Relaxed structures from a DFT study of SiH3SiH2 adsorbed on Si-terminated NiSi2(111) precovered with 7.8 CO per nm²

They can include metastable forms and reference structures, such as a clean host or a free molecule. Learned potentials proposed many of the starting structures, and made any amorphous part.

A slab (C9H5Ni36O9Si74), relaxed in rev-vdW-DF2 with the first 54 atoms held:
133
Lattice="11.5344 0 0 -5.7672 9.9891 0 0 0 30" pbc="T T F"
Si 0 2.22 6
Si 3.845 2.22 6
Si 7.69 2.22 6
Si -1.922 5.55 6
Si 1.922 5.55 6
Si 5.767 5.55 6
Si -3.845 8.879 6
Si 0 8.879 6
Si 3.845 8.879 6
Ni 1.922 1.11 6.785
Ni 5.767 1.11 6.785
Ni 9.612 1.11 6.785
Ni 0 4.44 6.785
Ni 3.845 4.44 6.785
Ni 7.69 4.44 6.785
Ni -1.922 7.769 6.785
Ni 1.922 7.769 6.785
Ni 5.767 7.769 6.785
Si 0 0 7.57
Si 3.845 0 7.57
Si 7.69 0 7.57
Si -1.922 3.33 7.57
Si 1.922 3.33 7.57
Si 5.767 3.33 7.57
Si -3.845 6.659 7.57
Si 0 6.659 7.57
Si 3.845 6.659 7.57
Si 1.922 1.11 9.139
Si 5.767 1.11 9.139
Si 9.612 1.11 9.139
Si 0 4.44 9.139
Si 3.845 4.44 9.139
Si 7.69 4.44 9.139
Si -1.922 7.769 9.139
Si 1.922 7.769 9.139
Si 5.767 7.769 9.139
Ni 0 0 9.924
Ni 3.845 0 9.924
Ni 7.69 0 9.924
Ni -1.922 3.33 9.924
Ni 1.922 3.33 9.924
Ni 5.767 3.33 9.924
Ni -3.845 6.659 9.924
Ni 0 6.659 9.924
Ni 3.845 6.659 9.924
Si 0 2.22 10.709
Si 3.845 2.22 10.709
Si 7.69 2.22 10.709
Si -1.922 5.55 10.709
Si 1.922 5.55 10.709
Si 5.767 5.55 10.709
Si -3.845 8.879 10.709
Si 0 8.879 10.709
Si 3.845 8.879 10.709
Si -1.873 3.316 12.267
Si 1.952 3.302 12.279
Si 5.785 3.301 12.273
Si -3.816 6.613 12.286
Si 3.842 6.621 12.279
Si 0.041 6.659 12.28
Si -1.903 9.949 12.293
Si 1.957 9.982 12.267
Si 5.78 9.95 12.283
Ni 0.037 2.186 13.045
Ni 3.872 2.174 13.04
Ni 7.732 2.223 13.021
Ni 5.766 5.518 13.045
Ni -1.857 5.517 13.079
Ni 1.927 5.516 13.09
Ni -3.852 8.82 13.074
Ni 3.843 8.826 13.076
Ni 0.061 8.889 13.075
Si 1.956 1.065 13.845
Si 9.631 1.082 13.776
Si 3.861 4.379 13.827
Si 7.718 4.439 13.791
Si -1.879 7.756 13.792
Si 5.816 1.128 13.881
Si 0.033 4.385 13.895
Si 1.927 7.737 13.919
Si 5.753 7.717 13.882
Si 3.87 2.092 15.436
Si 0.022 2.222 15.41
Si 7.774 2.302 15.38
Si 5.79 5.52 15.417
Si -3.889 8.779 15.411
Si 3.847 8.892 15.422
Si 0.029 8.996 15.448
Si -1.826 5.53 15.455
Si 1.914 5.541 15.453
Ni 9.652 1.101 16.069
Ni 3.851 4.355 16.102
Ni 7.748 4.511 16.075
Ni -1.862 7.779 16.068
Ni 1.931 0.989 16.164
Ni 5.869 1.207 16.256
Ni 0.072 4.353 16.342
Ni 1.958 7.748 16.324
Ni 5.717 7.697 16.3
Si -0.01 0.125 16.923
Si 7.778 0.158 16.919
Si 2.003 3.19 16.886
Si 5.856 3.405 16.855
Si 3.844 6.53 16.856
Si -3.756 6.655 16.924
Si -0.022 6.737 16.89
Si 9.588 3.289 16.978
Si -2.435 9.572 17.386
C 4.867 0.671 17.925
C 0.042 5.271 18.11
C 5.556 8.612 18.064
C 1.891 8.665 18.113
C 2.357 3.065 18.698
C 5.806 3.704 18.686
C 3.682 6.152 18.666
C -3.513 7.138 18.814
C -3.074 8.672 19.003
O 5.12 0.971 19.055
H 7.931 1.972 19.133
O 5.29 8.33 19.187
Si 9.155 2.843 19.257
O 0.054 4.98 19.262
O 1.751 8.378 19.253
H 0.34 1.213 19.393
O 2.66 3.028 19.808
O 5.718 3.956 19.805
O 3.462 5.897 19.764
O 7.794 6.423 19.753
H 8.766 4.092 19.976
O -3.04 9.158 20.107
Si -0.681 1.67 20.391
H 10.271 0.478 21.069
H -0.021 2.574 21.373

A slab (C9H5Ni36O9Si74), relaxed in rev-vdW-DF2 with the first 54 atoms held:
133
Lattice="11.5344 0 0 -5.7672 9.9891 0 0 0 30" pbc="T T F"
Si 0 2.22 6
Si 3.845 2.22 6
Si 7.69 2.22 6
Si -1.922 5.55 6
Si 1.922 5.55 6
Si 5.767 5.55 6
Si -3.845 8.879 6
Si 0 8.879 6
Si 3.845 8.879 6
Ni 1.922 1.11 6.785
Ni 5.767 1.11 6.785
Ni 9.612 1.11 6.785
Ni 0 4.44 6.785
Ni 3.845 4.44 6.785
Ni 7.69 4.44 6.785
Ni -1.922 7.769 6.785
Ni 1.922 7.769 6.785
Ni 5.767 7.769 6.785
Si 0 0 7.57
Si 3.845 0 7.57
Si 7.69 0 7.57
Si -1.922 3.33 7.57
Si 1.922 3.33 7.57
Si 5.767 3.33 7.57
Si -3.845 6.659 7.57
Si 0 6.659 7.57
Si 3.845 6.659 7.57
Si 1.922 1.11 9.139
Si 5.767 1.11 9.139
Si 9.612 1.11 9.139
Si 0 4.44 9.139
Si 3.845 4.44 9.139
Si 7.69 4.44 9.139
Si -1.922 7.769 9.139
Si 1.922 7.769 9.139
Si 5.767 7.769 9.139
Ni 0 0 9.924
Ni 3.845 0 9.924
Ni 7.69 0 9.924
Ni -1.922 3.33 9.924
Ni 1.922 3.33 9.924
Ni 5.767 3.33 9.924
Ni -3.845 6.659 9.924
Ni 0 6.659 9.924
Ni 3.845 6.659 9.924
Si 0 2.22 10.709
Si 3.845 2.22 10.709
Si 7.69 2.22 10.709
Si -1.922 5.55 10.709
Si 1.922 5.55 10.709
Si 5.767 5.55 10.709
Si -3.845 8.879 10.709
Si 0 8.879 10.709
Si 3.845 8.879 10.709
Si 11.527 0.006 12.288
Si -1.885 3.333 12.274
Si 1.979 3.332 12.289
Si 5.808 3.302 12.274
Si -3.831 6.647 12.277
Si 3.874 6.639 12.282
Si 0.033 6.657 12.283
Si -1.921 9.957 12.28
Si 1.953 9.957 12.275
Ni 7.735 2.19 13.023
Ni 0.048 2.255 13.04
Ni 3.903 2.174 13.057
Ni 5.8 5.518 13.057
Ni -1.896 5.551 13.055
Ni 1.952 5.556 13.096
Ni 3.848 8.843 13.118
Ni -3.882 8.868 13.065
Ni 0.024 8.881 13.065
Si 1.948 1.103 13.83
Si 9.67 1.113 13.792
Si 3.88 4.399 13.847
Si 7.733 4.407 13.803
Si -1.926 7.773 13.787
Si 5.845 1.09 13.883
Si 0.021 4.465 13.898
Si 5.766 7.715 13.872
Si 1.917 7.755 13.943
Si 3.965 2.09 15.395
Si 7.758 2.172 15.396
Si 0.126 2.326 15.403
Si 5.876 5.492 15.431
Si -1.922 5.565 15.441
Si -3.958 8.831 15.42
Si -0.031 8.861 15.424
Si 2.026 5.485 15.45
Si 3.883 8.831 15.465
Ni 9.736 1.117 16.066
Ni 7.771 4.364 16.1
Ni -1.995 7.788 16.07
Ni 1.99 1.108 16.163
Ni 3.947 4.294 16.165
Ni 5.889 1.042 16.335
Ni 0.035 4.521 16.296
Ni 5.72 7.68 16.308
Ni 1.901 7.763 16.365
Si 7.848 0.02 16.869
Si 0.074 0.123 16.876
Si -1.871 3.305 16.858
Si 5.871 3.308 16.922
Si 3.927 6.431 16.916
Si -0.103 6.723 16.874
Si -2.024 9.894 16.925
Si 7.714 6.571 16.993
Si 2.409 3.019 17.301
C 0.934 4.127 18.007
C 5.09 0.432 18.126
C 2.703 7.212 18.141
C 5.652 8.642 18.063
C 8.316 0.259 18.64
C 6.237 3.101 18.706
C 9.634 3.115 18.68
C -0.316 7.039 18.701
C 3.281 2.579 18.956
O 0.771 4.481 19.138
O 5.505 0.287 19.232
O 5.472 8.392 19.212
O 2.514 7.354 19.302
Si -3.631 6.557 19.357
H -2.486 5.631 19.624
H -3.168 7.938 19.72
O 8.598 0.336 19.754
O 6.531 2.826 19.793
O 9.615 2.945 19.823
H 4.89 5.557 19.832
O -0.286 7.413 19.785
O 3.336 2.612 20.11
Si 6.04 5.971 20.697
H 6.431 4.812 21.55
H 5.66 7.113 21.568

A slab (C9H5Ni36O9Si74), relaxed in rev-vdW-DF2 with the first 54 atoms held:
133
Lattice="11.5344 0 0 -5.7672 9.9891 0 0 0 30" pbc="T T F"
Si 0 2.22 6
Si 3.845 2.22 6
Si 7.69 2.22 6
Si -1.922 5.55 6
Si 1.922 5.55 6
Si 5.767 5.55 6
Si -3.845 8.879 6
Si 0 8.879 6
Si 3.845 8.879 6
Ni 1.922 1.11 6.785
Ni 5.767 1.11 6.785
Ni 9.612 1.11 6.785
Ni 0 4.44 6.785
Ni 3.845 4.44 6.785
Ni 7.69 4.44 6.785
Ni -1.922 7.769 6.785
Ni 1.922 7.769 6.785
Ni 5.767 7.769 6.785
Si 0 0 7.57
Si 3.845 0 7.57
Si 7.69 0 7.57
Si -1.922 3.33 7.57
Si 1.922 3.33 7.57
Si 5.767 3.33 7.57
Si -3.845 6.659 7.57
Si 0 6.659 7.57
Si 3.845 6.659 7.57
Si 1.922 1.11 9.139
Si 5.767 1.11 9.139
Si 9.612 1.11 9.139
Si 0 4.44 9.139
Si 3.845 4.44 9.139
Si 7.69 4.44 9.139
Si -1.922 7.769 9.139
Si 1.922 7.769 9.139
Si 5.767 7.769 9.139
Ni 0 0 9.924
Ni 3.845 0 9.924
Ni 7.69 0 9.924
Ni -1.922 3.33 9.924
Ni 1.922 3.33 9.924
Ni 5.767 3.33 9.924
Ni -3.845 6.659 9.924
Ni 0 6.659 9.924
Ni 3.845 6.659 9.924
Si 0 2.22 10.709
Si 3.845 2.22 10.709
Si 7.69 2.22 10.709
Si -1.922 5.55 10.709
Si 1.922 5.55 10.709
Si 5.767 5.55 10.709
Si -3.845 8.879 10.709
Si 0 8.879 10.709
Si 3.845 8.879 10.709
Si -1.879 3.315 12.272
Si 1.947 3.297 12.283
Si 5.786 3.3 12.28
Si -3.816 6.614 12.288
Si 3.849 6.619 12.281
Si 0.031 6.66 12.281
Si -5.748 9.96 12.28
Si -1.917 9.958 12.289
Si 1.956 9.982 12.273
Ni 7.73 2.218 13.029
Ni 5.769 5.518 13.048
Ni 3.863 8.832 13.049
Ni 0.036 8.899 13.04
Ni 0.029 2.191 13.064
Ni 3.871 2.179 13.058
Ni -1.86 5.519 13.082
Ni 1.923 5.512 13.077
Ni -3.853 8.821 13.084
Si 9.625 1.077 13.796
Si 3.858 4.389 13.831
Si 7.719 4.432 13.801
Si -1.883 7.758 13.799
Si 1.921 7.751 13.818
Si 1.949 1.063 13.858
Si 5.816 1.123 13.891
Si 0.028 4.392 13.902
Si 5.757 7.713 13.889
Si -0.002 2.22 15.437
Si 7.765 2.268 15.411
Si 1.908 5.544 15.429
Si 5.799 5.51 15.428
Si -3.895 8.776 15.425
Si 3.888 8.865 15.406
Si -0.018 8.982 15.42
Si 3.861 2.1 15.454
Si -1.822 5.533 15.47
Ni 9.625 1.071 16.095
Ni 3.846 4.375 16.108
Ni 7.758 4.487 16.083
Ni -1.874 7.769 16.081
Ni 1.94 7.773 16.098
Ni 1.911 0.99 16.178
Ni 5.854 1.193 16.267
Ni 0.074 4.376 16.343
Ni 5.724 7.673 16.329
Si 3.787 6.572 16.83
Si 7.738 0.003 16.861
Si -0.027 0.096 16.93
Si 1.999 3.199 16.883
Si 5.855 3.4 16.852
Si -3.754 6.634 16.944
Si 0.026 6.8 16.91
Si 9.598 3.277 16.976
Si -2.442 9.564 17.395
C 4.807 0.734 17.908
C 0.052 5.296 18.103
C 5.574 8.598 18.099
C 3.414 6.366 18.627
C 1.972 9.493 18.631
C 2.339 3.149 18.698
C 5.728 3.773 18.676
C -3.494 7.125 18.833
O 4.967 1.166 19.019
C -3.057 8.66 19.016
H 7.893 2.127 19.184
O 5.349 8.321 19.232
Si 9.171 2.92 19.267
O 0.029 5.006 19.255
H 0.336 1.249 19.416
O 5.603 4.168 19.748
O 3.137 6.211 19.734
O 1.962 9.164 19.738
O 2.596 3.162 19.821
O 7.83 6.414 19.78
H 8.856 4.2 19.962
O -3.005 9.143 20.121
Si -0.703 1.691 20.401
H 10.228 0.485 21.035
H -0.057 2.558 21.425

A slab (C9H5Ni36O9Si74), relaxed in rev-vdW-DF2 with the first 54 atoms held:
133
Lattice="11.5344 0 0 -5.7672 9.9891 0 0 0 30" pbc="T T F"
Si 0 2.22 6
Si 3.845 2.22 6
Si 7.69 2.22 6
Si -1.922 5.55 6
Si 1.922 5.55 6
Si 5.767 5.55 6
Si -3.845 8.879 6
Si 0 8.879 6
Si 3.845 8.879 6
Ni 1.922 1.11 6.785
Ni 5.767 1.11 6.785
Ni 9.612 1.11 6.785
Ni 0 4.44 6.785
Ni 3.845 4.44 6.785
Ni 7.69 4.44 6.785
Ni -1.922 7.769 6.785
Ni 1.922 7.769 6.785
Ni 5.767 7.769 6.785
Si 0 0 7.57
Si 3.845 0 7.57
Si 7.69 0 7.57
Si -1.922 3.33 7.57
Si 1.922 3.33 7.57
Si 5.767 3.33 7.57
Si -3.845 6.659 7.57
Si 0 6.659 7.57
Si 3.845 6.659 7.57
Si 1.922 1.11 9.139
Si 5.767 1.11 9.139
Si 9.612 1.11 9.139
Si 0 4.44 9.139
Si 3.845 4.44 9.139
Si 7.69 4.44 9.139
Si -1.922 7.769 9.139
Si 1.922 7.769 9.139
Si 5.767 7.769 9.139
Ni 0 0 9.924
Ni 3.845 0 9.924
Ni 7.69 0 9.924
Ni -1.922 3.33 9.924
Ni 1.922 3.33 9.924
Ni 5.767 3.33 9.924
Ni -3.845 6.659 9.924
Ni 0 6.659 9.924
Ni 3.845 6.659 9.924
Si 0 2.22 10.709
Si 3.845 2.22 10.709
Si 7.69 2.22 10.709
Si -1.922 5.55 10.709
Si 1.922 5.55 10.709
Si 5.767 5.55 10.709
Si -3.845 8.879 10.709
Si 0 8.879 10.709
Si 3.845 8.879 10.709
Si -1.873 3.341 12.29
Si 1.954 3.295 12.278
Si 5.805 3.312 12.285
Si 0.028 6.645 12.28
Si 3.868 6.638 12.263
Si -3.81 6.664 12.284
Si -1.903 9.96 12.29
Si 1.925 9.975 12.291
Si 5.768 9.97 12.284
Ni 7.752 2.22 13.03
Ni 1.957 5.522 13.022
Ni 5.792 5.543 13.031
Ni 0.033 2.197 13.071
Ni 3.881 2.197 13.059
Ni -1.886 5.573 13.108
Ni 0.008 8.84 13.138
Ni 3.825 8.84 13.058
Ni -3.843 8.884 13.056
Si 5.824 1.105 13.816
Si 9.651 1.078 13.827
Si 0.038 4.412 13.827
Si 3.882 4.423 13.805
Si 7.716 4.442 13.806
Si 5.77 7.761 13.832
Si 1.954 1.101 13.909
Si 1.926 7.706 13.895
Si -1.951 7.784 13.954
Si 3.914 2.186 15.44
Si 7.808 2.258 15.389
Si 2.001 5.488 15.382
Si 5.816 5.531 15.393
Si 3.76 8.832 15.397
Si -3.905 8.887 15.442
Si 0.025 2.123 15.474
Si -1.821 5.536 15.475
Si 0.055 8.82 15.498
Ni 9.648 1.035 16.15
Ni 5.89 1.11 16.107
Ni 0.081 4.357 16.115
Ni 3.929 4.398 16.108
Ni 7.756 4.466 16.102
Ni 5.711 7.751 16.139
Ni 2.012 1.096 16.315
Ni 1.916 7.66 16.349
Ni -1.96 7.789 16.386
Si 5.87 3.32 16.849
Si 3.963 0.043 16.88
Si 7.752 0.102 16.95
Si -1.88 3.292 16.933
Si 1.994 3.335 16.888
Si 3.896 6.582 16.91
Si 7.627 6.633 16.899
Si 0.068 6.466 16.955
Si 5.388 9.749 17.245
C 1.266 0.496 18.033
C 1.839 8.613 18.143
C -1.179 7.274 18.165
C 4.433 0.449 18.628
C 5.579 3.57 18.636
C 2.286 3.431 18.701
C 3.893 6.385 18.736
C 7.261 6.486 18.698
C 4.748 9.069 18.94
O 1.645 0.454 19.164
Si -1.613 3.242 19.268
O -1.427 7.43 19.312
O 1.62 8.325 19.273
H 7.351 1.387 19.408
H -0.27 2.615 19.484
O 4.729 0.579 19.735
O 2.458 3.552 19.837
O 5.4 3.697 19.776
H -1.551 4.646 19.785
O 7.083 6.444 19.84
O 3.826 6.186 19.874
O 5.005 8.957 20.064
Si 8.306 1.959 20.41
H 8.967 0.832 21.127
H 7.547 2.804 21.374

A slab (C9Ni36O9Si72), relaxed in rev-vdW-DF2 with the first 54 atoms held:
126
Lattice="11.5344 0 0 -5.7672 9.9891 0 0 0 30" pbc="T T F"
Si 0 2.22 6
Si 3.845 2.22 6
Si 7.69 2.22 6
Si -1.922 5.55 6
Si 1.922 5.55 6
Si 5.767 5.55 6
Si -3.845 8.879 6
Si 0 8.879 6
Si 3.845 8.879 6
Ni 1.922 1.11 6.785
Ni 5.767 1.11 6.785
Ni 9.612 1.11 6.785
Ni 0 4.44 6.785
Ni 3.845 4.44 6.785
Ni 7.69 4.44 6.785
Ni -1.922 7.769 6.785
Ni 1.922 7.769 6.785
Ni 5.767 7.769 6.785
Si 0 0 7.57
Si 3.845 0 7.57
Si 7.69 0 7.57
Si -1.922 3.33 7.57
Si 1.922 3.33 7.57
Si 5.767 3.33 7.57
Si -3.845 6.659 7.57
Si 0 6.659 7.57
Si 3.845 6.659 7.57
Si 1.922 1.11 9.139
Si 5.767 1.11 9.139
Si 9.612 1.11 9.139
Si 0 4.44 9.139
Si 3.845 4.44 9.139
Si 7.69 4.44 9.139
Si -1.922 7.769 9.139
Si 1.922 7.769 9.139
Si 5.767 7.769 9.139
Ni 0 0 9.924
Ni 3.845 0 9.924
Ni 7.69 0 9.924
Ni -1.922 3.33 9.924
Ni 1.922 3.33 9.924
Ni 5.767 3.33 9.924
Ni -3.845 6.659 9.924
Ni 0 6.659 9.924
Ni 3.845 6.659 9.924
Si 0 2.22 10.709
Si 3.845 2.22 10.709
Si 7.69 2.22 10.709
Si -1.922 5.55 10.709
Si 1.922 5.55 10.709
Si 5.767 5.55 10.709
Si -3.845 8.879 10.709
Si 0 8.879 10.709
Si 3.845 8.879 10.709
Si -1.873 3.338 12.283
Si 1.956 3.286 12.276
Si 5.804 3.31 12.281
Si 0.032 6.644 12.279
Si 3.865 6.636 12.27
Si -3.81 6.663 12.283
Si -1.898 9.954 12.287
Si 1.925 9.976 12.285
Si 5.771 9.966 12.277
Ni 7.752 2.221 13.031
Ni 1.953 5.509 13.03
Ni 5.794 5.541 13.039
Ni 0.035 2.187 13.07
Ni 3.885 2.184 13.055
Ni -1.884 5.573 13.098
Ni 0.012 8.841 13.145
Ni 3.824 8.845 13.054
Ni -3.837 8.886 13.06
Si 5.834 1.106 13.827
Si 9.649 1.079 13.836
Si 0.03 4.4 13.838
Si 3.885 4.41 13.807
Si 7.722 4.44 13.811
Si 5.771 7.762 13.821
Si 1.955 1.1 13.919
Si 1.932 7.699 13.894
Si -1.945 7.776 13.956
Si 3.921 2.164 15.431
Si 7.813 2.267 15.384
Si 2.009 5.469 15.392
Si 5.817 5.529 15.403
Si 3.763 8.84 15.394
Si -3.896 8.88 15.442
Si 0.024 2.116 15.465
Si -1.812 5.514 15.457
Si 0.062 8.81 15.504
Ni 5.895 1.097 16.119
Ni 0.081 4.339 16.137
Ni 3.943 4.372 16.109
Ni 7.762 4.47 16.116
Ni 5.713 7.752 16.122
Ni 9.648 1.045 16.173
Ni 2.021 1.088 16.329
Ni 1.934 7.648 16.344
Ni -1.953 7.778 16.382
Si 3.963 0.023 16.878
Si 7.755 0.084 16.95
Si 1.999 3.323 16.885
Si 5.878 3.313 16.856
Si 0.074 6.461 16.938
Si 3.912 6.565 16.905
Si 7.63 6.633 16.887
Si -1.879 3.291 17.005
Si 5.408 9.742 17.223
C 1.248 0.53 18.047
C 1.86 8.596 18.15
C -1.176 7.231 18.161
C 4.464 0.408 18.62
C 2.242 3.465 18.702
C 5.796 3.537 18.675
C 3.997 6.3 18.721
C 7.216 6.559 18.681
C 4.643 9.178 18.916
O 1.585 0.543 19.192
O -1.432 7.353 19.31
O 1.643 8.278 19.271
O 4.754 0.572 19.724
O 2.419 3.567 19.838
O 5.715 3.571 19.831
O 7.071 6.6 19.828
O 3.957 6.122 19.864
O 4.791 9.14 20.062
